DFT results

Calculations on SrFeCr2O8 (P-3m1) (-1% uniaxial strain along [11-20]) with HSE12s yield a magnetic moment per atom of 0.3 μB/atom.
With TM, we obtain for AuCu₃ (P4/nmm, tetragonal) a DOS within ~0.2 eV of EF of 0.313 states/eV per atom.
With DFT-r2SCAN, we obtain for Ta6W (C2/m) (+3% biaxial strain in the (010) plane) a DOS within ~0.2 eV of EF of 1.100 states/eV per atom, a strain energy of 24.33 meV/atom and a mean in-plane stress σ∥ (positive = tensile) of 6.977 GPa.
Calculations on In2Ga3Al2P7 (R3m) (-0.75% uniaxial strain along [1-100]) with DFT-HSE06 yield a calculated bandgap of 1.8 eV.
With SevenNet-0 (machine-learned potential), we obtain for Ru3Ni (Imm2) a bulk modulus B of 266 GPa.
With vdW-DF2, we obtain for BaSrCu₂S₂F₂ (P4mm, tetragonal) a lowest q = 0 optical phonon frequency ν_opt (minus sign if imaginary) of -45.06 1/cm.
With DFT-PBEsol, we obtain for Cs₂NaSbF₆ (Fm3̄m, cubic) a median optical transition energy of 10.81 eV.
Calculations on V₄InAlC₂ (P6̄m2, hexagonal) with PET-OMat-S (machine-learned potential) (remark: without LO-TO splitting) yield a top zone-centre optical mode of 677 1/cm.
With evGW0@r²SCAN, we obtain for Cs₂AlInC₄O₁₂ (P1̄, triclinic) (cell parameters taken from Cs₂AlGaC₄O₁₂) a calculated bandgap of 7.4 eV.
With DFT-HSE06, we obtain for Mg₂SiGeO₆ (C2/m, monoclinic) an average distance from the Si site to its 6 nearest neighbors of 1.810 Å.
With DFT-PBEsol, we obtain for Mn₄Pd₅ (I4/mmm, tetragonal) (cell parameters taken from Mn₄Co₅) a DOS within ~0.2 eV of EF of 1.148 states/eV per atom.
With DFT-HSE06, we obtain for CdCr2GeO6 (R3) an electron effective mass of 1.41 m₀.
Calculations on CoSnO₃ (R3̄, rhombohedral) with DFT (LDA) yield a DOS within ~0.2 eV of EF of 0.877 states/eV per atom, a spin polarization near the Fermi level of -99.73 % and a maximum spin magnetic moment on a single atom of 2.547 Bohr magnetons.
Calculations on TaMn2P2 (I4/mmm) with SevenNet-l3i5 (machine-learned potential) (remark: doubtful: it relaxed to a cell whose proportions differ from the given one's by over 8%) yield a lowest q = 0 optical phonon frequency ν_opt (minus sign if imaginary) of 35.47 1/cm.
With DFT-r2SCAN, we obtain for RbLiCuAs (P2₁/m, monoclinic) (+2% equibiaxial strain in (001)) a mean atomic volume of 26 Å3/atom.
Calculations on Cr₄AgZnTe₈ (F4̄3m, cubic) with DFT-r2SCAN yield a ΔEf of -0.4 eV per atom.
Calculations on Cd₃Zn₈ (C2/m, monoclinic) with DFT-r2SCAN (remark: doubtful: it relaxed to a cell whose proportions differ from the given one's by over 8%) yield a mean atomic volume of 17 Å3/atom.
Calculations on Ba2InSnP (P21/m) with DFT-PBEsol yield a mean atomic volume of 33 Å3/atom.
Calculations on BeCdHgSe₃ (P3m1, trigonal) (-1% equibiaxial strain in (0001)) with PET-OMat-S (machine-learned potential) yield a mean atomic volume of 25 Å3/atom.
With DFT-HSE06, we obtain for Ba₆SSe₃Te₂ (C2/m, monoclinic) (-0.8% equibiaxial strain in (100)) a mean atomic volume of 38 Å3/atom.
With DFT-PBEsol, we obtain for CePt₂Al₂ (P4/nmm, tetragonal) a mean atomic volume of 18 Å3/atom.
Calculations on Bi4Ti3O12 (I4/mmm) (at 7.5 GPa) with TASK yield a median optical transition energy of 7.143 eV.
With PBEsol+D3(BJ), we obtain for C12H18Cd2Cl4N6Te2 (P-1) (remark: doubtful) a hole effective mass mh* harmonically averaged over directions of 1.568 m₀.
With DFT-r2SCAN, we obtain for Li₂NaTaSe₂S₂ (Fmm2, orthorhombic) an electron effective mass of 1.03 m₀.